DFT-r2SCAN run on ZrTaMn2Ir2Al2 (P-4m2) finished: interband part of Im ε(ω) at a photon energy of 0.5 eV = 36, interband part of Im ε(ω) at a photon energy of 0.75 eV = 41, interband part of Im ε(ω) at a photon energy of 1 eV = 31, interband part of Im ε(ω) at a photon energy of 1.25 eV = 25, interband part of Im ε(ω) at a photon energy of 1.5 eV = 19, interband part of Im ε(ω) at a photon energy of 2 eV = 18
DFT-r2SCAN run on ZrCuZn3 (P2_1/m) finished: ρ × λ (worst axis) = 25.8 ×10⁻¹⁶ Ω m²
DFT-r2SCAN run on DyAs (Fm-3m) finished: interband part of Im ε(ω) at a photon energy of 0.5 eV = 1.5, interband part of Im ε(ω) at a photon energy of 0.75 eV = 1.2, interband part of Im ε(ω) at a photon energy of 1 eV = 8.3, interband part of Im ε(ω) at a photon energy of 1.25 eV = 11, interband part of Im ε(ω) at a photon energy of 1.5 eV = 13, interband part of Im ε(ω) at a photon energy of 2 eV = 10
r2SCAN+U run on CsTlUBr6 (P-31c) finished: mean atomic volume = 46.2 Å³ per atom
DFT-r2SCAN run on Fr2TeO2F4 (C2/m) finished: single-crystal elastic constant C11 = 42.7 GPa, single-crystal elastic constant C12 = 20.9 GPa, single-crystal elastic constant C13 = 13.4 GPa, single-crystal elastic constant C22 = 41.0 GPa, single-crystal elastic constant C23 = 14.6 GPa, single-crystal elastic constant C33 = 27.1 GPa
r2SCAN shifted to the HSE06 gap run on NaLa2BiO6 (P2_1/c) finished: principal index of refraction at λ = 589 nm with vibration direction 18° from c = 2.06, refractive index along the b axis at 589 nm = 2.09, refractive index at 589 nm in a direction 16° from the a axis = 2.10
r2SCAN+rVV10 run on Sc(IO3)3 (scandium iodate) (R-3) finished: modulus of elasticity in shear = 21.9 GPa, Young's modulus E = 56.0 GPa, Poisson's ratio (μ) = 0.28, mass density = 4.99 g cm⁻³, bulk modulus (K) = 40.4 GPa, elastic anisotropy index Aᵁ = 2.0
r2SCAN+rVV10 run on Na3Sr2EuBiAs2 (Amm2) finished: electron effective mass m* = 0.18 mₑ
DFT-r2SCAN run on Mn6AlGe (P4/mmm) finished: plasma energy = 3.39 eV, root-mean-square Fermi velocity = 3.60 ×10⁵ m/s, electrical resistivity times electron MFP = 16.5 ×10⁻¹⁶ Ω m², smallest intraband plasma frequency = 1.67 eV, Drude plasma energy (maximum over directions) = 3.98 eV, ρλ product along the best axis = 12.0 ×10⁻¹⁶ Ω m²
DFT-r2SCAN run on ThZrF8 (P21/c) finished: electron effective mass mn* (density of states) = 15 mₑ, conduction-band effective DOS at 300 K = 1.4e+21 cm^-3, ΔE to next CB = 0.00 eV, hole mass = 13 mₑ, hole density-of-states effective mass = 11 mₑ, effective DOS Nv (T = 300 K) = 9.2e+20 cm^-3
r2SCAN shifted to the HSE06 gap run on Na6ZrO5 (I4mm) finished: refractive index in the long-wavelength limit = 1.70, electronic dielectric constant = 2.90, n(589 nm) = 1.73, long-wavelength refractive-index anisotropy = 0.008, birefringence value (Δn) at λ = 589 nm = 0.011, V-number = 32
DFT-r2SCAN run on PdRhTeO6 (P-31c) finished: average partial charge on palladium by Bader partitioning = 1.33 e, average partial charge on rhodium by Bader partitioning = 1.52 e, average partial charge on tellurium by Bader partitioning = 3.31 e, average partial charge on oxygen by Bader partitioning = -1.03 e